Computed values

formula  symmetry  system  theory  remark  result
gaseous MoCl3(OMe)  -  name: trichloro(methoxo)molybdenum  G0W0@ωB97X-D3(BJ)//ωB97X-D3(BJ)  not checked against measurements  ionization energy of occupied level 13, counted from the highest, degenerate levels grouped 13.6 eV; ionization energy of occupied level 14, counted from the highest, degenerate levels grouped 13.6 eV; ionization energy of occupied level 15, counted from the highest, degenerate levels grouped 13.6 eV; ionization energy of occupied level 16, counted from the highest, degenerate levels grouped 16.4 eV; ionization energy of occupied level 17, counted from the highest, degenerate levels grouped 16.5 eV; ionization energy of occupied level 18, counted from the highest, degenerate levels grouped 16.9 eV
Zn4SeS3  P-43m, No. 215  point defect Y_{Zn}, ordered alloy  G0W0@r²SCAN + r²SCAN relaxation energies  a charge may not be stable; less sure for a partly filled d or f shell; the host's gap may be too narrow; the carriers may be the host's own; not converged with the cell's size; not checked against measurements  transition level ε(+1/-1) measured from the VBM 3.34 eV
interstitial H in amorphous Sn-Zn-O with an Sn/Zn atomic ratio of 1/2  -  mean of the values at the individual sites  DD-PBE0 + transition-state theory with r²SCAN prefactors  a learned potential made the glass; not checked against measurements; only 6 of 18 sites gave a value; in r2SCAN it would probably ionise first at some sites  log10 of the hop rate (s⁻¹) for the lowest-barrier jump of metal-bound H to form a hydroxyl, charge state -1, 100 °C 2.6; log10 of the hop rate (s⁻¹) for the lowest-barrier jump of metal-bound H to form a hydroxyl, charge state -1, 250 °C 5.7; log10 of the hop rate (s⁻¹) for the lowest-barrier jump of metal-bound H to form a hydroxyl, charge state -1, 400 °C 7.5
clean Mo(110) surface  -  band of the symmetric Mo-F stretch of F bonded to three Mo (3 modes per cell) at the reacting site after the step WF4* → WF3* + F* (earlier: WF6 dissociates at its bond to F, then the fragment gives F to the face), lateral cell size 1.1 nm²  GGA-PBEsol  such values missed their lab check in r2SCAN+rVV10; the product may have lower forms  harmonic freq. (intensity-weighted avg.) 419 cm^-1
the reaction CH2CCHCCH* → CH2CCHCC* + H* on Sc/Si-terminated ScSi(010) (axes c < a < b)  -  -  harmonic transition-state theory on optB88-vdW//rev-vdW-DF2  the same calculation in rev-vdW-DF2 missed its lab check on barriers  log10(kf/s⁻¹) at 200 °C -0.5; log10(kf/s⁻¹) at 300 °C 2.0; log10(kf/s⁻¹) at 400 °C 3.8; common logarithm of the rate constant of the back reaction in s⁻¹ per site, at 300 °C and unit coverages 4.1; log10 γ at 300 °C, γ = reaction probability per gas-surface collision 0.0
diffusion of the pair of substitutional Cl and a vacancy on Al sites along the Σ5 (310)[001] symmetric tilt grain boundary in θ-CuAl2  -  -  RPBE  not checked against measurements  energy of the defect at the boundary minus that of the same defect in bulk CuAl2 -1.36 eV
Si3Ge (P-4m2) with a substitutional N concentration of 2.5×10²⁰/cm³ (0.694% of Si lattice sites)  -  ordered alloy, neutral dopants repeated periodically, site with 4 Si neighbors, r2SCAN lattice constants of the undoped host, site symmetry m (Cs), SOC neglected  TASK on r²SCAN geometries  not checked against measurements  magnetic moment per impurity atom 1 Bohr magnetons; atom-resolved magnetic moment M(N) 0.05 Bohr magnetons; magnetic moment on the ligands of N 0.28 Bohr magnetons
amorphous indium zinc oxide with an atomic In:Zn ratio of 5:1  -  O atom (neighbours In at 2.17 Å (which has 4 O), In at 2.18 Å (5 O), In at 2.19 Å (6 O), In at 2.33 Å (6 O); 3.61 Å from the defect) at an O vacancy holding two H (charge 0; as two H on metals; the missing O was bonded to 2 In and 1 Zn; nearest metals Zn at 1.9 Å, In at 2.2 Å, In at 2.4 Å, Zn at 3.2 Å and In at 3.4 Å)  HSE06 ΔSCF on r²SCAN geometries  not checked against measurements; a learned potential made the glass; the structure isn't a minimum in HSE06  O 1s core-level binding energy shift relative to the O average in the defect-free film 0.11 eV